DFT results

## InNbO4 (indium orthoniobate) in C2/m, lead replacing indium, 1 of 6 replaced
r²SCAN results
calculated widest gap near the Fermi level: 1.767 eV
calculated gap between filled and empty levels: 0.475 eV

## Te in P212121, (010) surface, 12.7 Å film
r²SCAN results
calculated band gap: 0.71 eV
observed: bulk Te (P3121): band gap = 0.33 eV (298 K)